Calculated properties

Formula, Space group, System, Theory, Remark, Result
"hydroxylated monoclinic ZrO2(-111), with 2.3 terminal OH, 2.3 bridging OH and 2.3 H2O per nm²", -, "reaction O-H* + HfCl4 → O-HfCl3* + HCl (first ligand exchange), 1.33 nm² cell", r²SCAN+rVV10, this method missed its lab check on barriers; a higher saddle may lie on the way; a lower path may exist; other bonds change too, forward barrier from the adsorbed state 1.59 eV
bixbyite In2O3, Ia-3, "interstitial N, charge +1, spin 1, about C1 symmetry, nucleus: O with 4 In at 2.17 to 2.23 Å, 2.72 Å from the atom with the most spin", DD-PBE0 on HSE06 geometries, -, ¹⁷O Fermi contact term -3.98 MHz; ¹⁷O anisotropic hfi parameter (A∥ − a)/2 -2.42 MHz; N↑ − N↓ in the atom's Voronoi cell 0.032 electrons